DFT results

Q: What does r2SCAN on r2SCAN+rVV10 geometries give for a t-ZrO$_{2}$ (100) slab in vacuum (P42/nmc, 8 cation layers) (indexed with a = 3.6 Å, b = 3.6 Å, c = 5.2 Å, (1×2) surface cell, unpassivated) (remark: not checked against measurements)?
A: The E$_{rel}$ of the parent crystal (reference: bulk monoclinic P21/c) is 79.8 meV per cation.

Task: estimate the LDA on r2SCAN+rVV10 geometries result for an isolated slab with 5 metal-atom layers built from bulk ferroelectric Pca21 HfO$_{2}$ in the (001) orientation (bulk polarization along c, pristine surfaces, named by the polarization of the unrelaxed slab) (remark: not checked against measurements).
Answer: E$_{rel}$ of the parent crystal (reference: bulk monoclinic P21/c) 48.6 meV per cation

Task: estimate the r2SCAN on r2SCAN+rVV10 geometries result for a free-standing (001) film of 6 cation layers cut from tetragonal (P42/nmc) Hf0.5Zr0.5O2 (indexed on a 3.6 × 3.6 × 5.2 Å cell, Hf and Zr in alternate planes, with 1 × (3 O replaced by 2 N) on each face per 26 Å² cell) (remark: not checked against measurements).
Answer: E$_{rel}$ of the parent crystal (reference: bulk monoclinic P21/c) 113.7 meV per cation